| compound | system | method | remark | Cl 2p3/2 XPS chemical shift from Cl bound to Si in gas-phase chlorotrimethylsilane (TMSCl) [eV] |
|---|---|---|---|---|
| α-Al2O3(0001) after hydroxylation, with 5.1 OH/nm² in terminal and 5.1 OH/nm² in bridging positions | Cl atom (bonded to Al of the surface) of reacted SiMe3Cl (split into C3H9Si (on O) and Cl (on Al)), coverage 0.73 per nm² | PBEsol ΔSCF on r²SCAN+rVV10 geometries | not checked against measurements; other products may be lower | -0.37 |